With rev-vdW-DF2, we obtain for 2H-cadmium iodide (space group P-3m1) a mass density of 5.63 g cm⁻³. Experiment gives it a density of 5.67 g/cm³ (α (C6)). With r2SCAN+rVV10, we obtain for CNaY3 (space group P-3m1) a mass density of 3.63 g cm⁻³, an energy relative to the most stable decomposition products of 39 meV/atom and a cohesive energy of 4.59 eV atom⁻¹.